First-principles data

Ra$_3$Sr$_3$Se$_2$O$_4$ [P$\bar{1}$, #2] | GGA-PBEsol | formation energy -2.25 eV atom⁻¹
TaRuAs [F$\bar{4}$3m, #216] | r²SCAN+rVV10 | formation energy -0.50 eV atom⁻¹
ordered PtSi$_{0.75}$Ge$_{0.25}$ [Pm, #6] | r²SCAN+SOC | formation energy -0.60 eV atom⁻¹
Mg7In [Fm-3m] | r²SCAN+D3(BJ)+SOC | formation energy -0.04 eV atom⁻¹
Sn$_2$GaO [R3m, #160] | r²SCAN | formation energy -0.32 eV atom⁻¹
Al3InS6 [R3] | r²SCAN | formation energy -1.10 eV atom⁻¹
MgThI$_6$ [P$\bar{3}$1m, #162] | r²SCAN+rVV10 (remark: doubtful: it includes the strain energy of another functional's geometry) | formation energy -1.59 eV atom⁻¹
Lu2ZnSb [Amm2] | r²SCAN-L | formation energy -0.65 eV atom⁻¹
In$_2$Ga$_2$AsP$_3$ [C2, #5] | LDA | formation energy -0.29 eV atom⁻¹
Cr2Ir [Fd-3m] | optPBE-vdW | formation energy -0.12 eV atom⁻¹
SrIrRh [Imma, #74] | MACE-MPA-0 (machine-learned potential) | formation energy -0.28 eV atom⁻¹
RbPbSbCl$_6$ [P312, #149] | PET-MAD-S 1.6 (machine-learned potential) | formation energy -1.42 eV atom⁻¹
La$_3$NiAl$_5$ [P$\bar{6}$2m, #189] | HSE | formation energy -0.52 eV atom⁻¹
Ag$_4$SrAs$_2$ [R$\bar{3}$m, #166] | HSE (remark: doubtful: it includes the strain energy of another functional's geometry) | formation energy -0.39 eV atom⁻¹
In4NSb3 [R3m] | LDA | formation energy 0.13 eV atom⁻¹
CsNaSe [P$\bar{6}$m2, #187] | MS-B86bl | formation energy -1.04 eV atom⁻¹
SnPtTe4 [Imma] | GGA-PBEsol | formation energy -0.21 eV atom⁻¹
ordered CaSe$_{0.5}$Te$_{0.5}$ [P4/mmm, #123] | RPA@r²SCAN | formation energy -2.04 eV atom⁻¹
KPN2 [Fd-3m] | GAM | formation energy -0.37 eV atom⁻¹
MgZr2N [R-3m] | LDA | formation energy -1.10 eV atom⁻¹
HfTiPd$_4$Al$_2$ [P$\bar{6}$m2, #187] | GGA-PBEsol | formation energy -0.77 eV atom⁻¹
Mg$_6$TeS$_5$ [Cm, #8] | GGA-PBEsol | formation energy -1.30 eV atom⁻¹
ScTi$_7$ [P$\bar{6}$m2, #187] | GGA-PBEsol | formation energy 0.03 eV atom⁻¹
CaSn$_2$Se$_2$S [Amm2, #38] | mBEEF | formation energy -0.96 eV atom⁻¹
KBrF$_6$ [R$\bar{3}$m, #166] | LDA | formation energy -2.00 eV atom⁻¹
In$_2$PbGeI$_4$Br$_2$ [Cm, #8] | GGA-PBEsol | formation energy -0.67 eV atom⁻¹
In$_3$CuCl$_4$ [I$\bar{4}$2m, #121] | mBEEF | formation energy -0.75 eV atom⁻¹
Li$_2$CdTi$_6$C$_3$ [Cm, #8] | GAM | formation energy -0.08 eV atom⁻¹
InGa$_2$B$_2$Sb$_5$ [R3m, #160] | r²SCAN | formation energy 0.20 eV atom⁻¹
NbPd$_2$ [I4/mmm, #139] | SCAN (remark: doubtful: it includes the strain energy of another functional's geometry) | formation energy -0.46 eV atom⁻¹
Ta$_2$MoCB$_2$ [Pm, #6] | HSE (remark: doubtful: it includes the strain energy of another functional's geometry) | formation energy -0.35 eV atom⁻¹
Sr$_2$OTe [P4/nmm, #129] | r²SCAN | formation energy -2.52 eV atom⁻¹